{"formula": "GaAl7N8", "sg": "Cm", "case": "Pd on Ga's site, an ordered alloy", "xc": "r²SCAN with HSE06 band edges", "remark": "less sure for a partly filled d or f shell; the host's gap may be too narrow", "transition level ε(-1/-2) measured from the VBM [eV]": 3.71, "transition level ε(-1/-2) measured down from the CBM [eV]": 1.52}
{"formula": "added Co atom in a-GeO2", "case": "mean over cells' lowest sites", "xc": "r2SCAN meta-GGA", "remark": "not checked against measurements; a learned potential made the glass", "transition level ε(+2/0) measured from the VBM [eV]": 2.22}
{"formula": "monoclinic zirconia", "case": "Au_Zr, net spin 1 μB at charge +2 and 0 μB at charge +1, in a metastable form at charge +1", "xc": "HISS", "remark": "the host itself traps this carrier about as well; this method missed its lab check", "transition level ε(+2/+1) measured from the VBM [eV]": 0.87, "transition level ε(+2/+1) measured down from the CBM [eV]": 5.27}
{"formula": "HfZrO4", "sg": "Pc", "case": "vacancy of O next to interstitial H, on the O site with 2 Hf + 1 Zr neighbours at a mean 2.11 Å, net spin 0 μB at charge +3 and 1 μB at charge +2", "xc": "HSE06 hybrid DFT", "remark": "one charge is never the lowest (negative U); the pair isn't bound at some charges", "transition level ε(+3/+2) measured from the VBM [eV]": 3.73, "transition level ε(+3/+2) measured down from the CBM [eV]": 1.89}
{"formula": "zinc-blende cadmium telluride", "sg": "F-43m, No. 216", "case": "Ti_Cd, in its lowest form at each charge", "xc": "DD-r²SCAN", "remark": "not checked against measurements", "transition level ε(+1/0) measured from the VBM [eV]": 0.80, "linear pressure coefficient of ε(+1/0) − E_VBM [meV/GPa]": -5, "pressure derivative of the (+1/0) level depth below the conduction-band minimum [meV/GPa]": 89}
{"formula": "4H-silicon carbide", "case": "Y_Si, on the quasi-cubic site of Si, net spin 0 μB at charge +1 and 1 μB at charge 0", "xc": "r2SCAN meta-GGA", "remark": "the spin is unsure; may be a broken-symmetry spin state; one charge would lose its carrier to a band; this method missed its lab check", "transition level ε(+1/0) measured from the VBM [eV]": -0.04, "transition level ε(+1/0) measured down from the CBM [eV]": 2.65}
{"formula": "zinc-blende gallium arsenide", "case": "C_As–V_As, net spin 0 μB at charge 0 and 1 μB at charge -1, in a metastable form at charge 0", "xc": "HSE06 hybrid DFT", "remark": "one charge is never the lowest (negative U)", "transition level ε(0/-1) measured from the VBM [eV]": 1.12, "transition level ε(0/-1) measured down from the CBM [eV]": 0.23}
{"formula": "o-hafnium oxide", "sg": "Pca21, No. 29", "case": "N_O, on the O site with 3 Hf neighbours at a mean 2.10 Å, net spin 1 μB at charge +2 and 0 μB at charge +1, in a metastable form at charge +1", "xc": "HISS", "remark": "this method missed its lab check", "transition level ε(+2/+1) measured from the VBM [eV]": 2.73, "transition level ε(+2/+1) measured down from the CBM [eV]": 4.24}